Calculated properties

[PBE] Co2Ag3Cu (P2/m), at 4.5 GPa: magnetic moment per atom = 0.55 Bohr magnetons per atom
[PBEsol] FePtPdNi (Pmmm, #47): magnetic moment per atom = 1.15 Bohr magnetons per atom
[r²SCAN] sodium ferrate (Cmcm, #63): magnetic moment per atom = 0.29 Bohr magnetons per atom
[HSE06] Cr2SbTe2 (P63/mmc, #194): magnetic moment per atom = 1.16 Bohr magnetons per atom
[PBEsol] ReSTe (P-6m2, #187), external pressure of 8 GPa: magnetic moment per atom = 0.00 Bohr magnetons per atom
[PBEsol] CdNi3O4 (Pm-3m, #221), +1% uniaxial deformation along [111], cell otherwise fixed (remark: doubtful): magnetic moment per atom = 0.18 Bohr magnetons per atom
[LDA] nickel (Fd-3m, #227), external pressure of 4.5 GPa: magnetic moment per atom = 0.35 Bohr magnetons per atom [measured: Ni (fcc, Fm-3m) at ambient pressure: saturation moment per atom 0.604 μB (0 K)]
[PBE+U] CuVSiO4 (Cmcm, #63): magnetic moment per atom = 0.00 Bohr magnetons per atom